SnGe12Si3 (P3m1), +3% (0001) biaxial strain
functional: LDA
atomic volume: 23.5 Å^3/atom

MnCoNi4 (Pmm2), at 20 GPa
functional: vdW-DF2
atomic volume: 10.7 Å^3/atom

CaMgAg (I4mm)
functional: HSE12s
atomic volume: 25.4 Å^3/atom

Ba2IrCu (R3m), external pressure of 2 GPa
functional: optB88-vdW
atomic volume: 32.4 Å^3/atom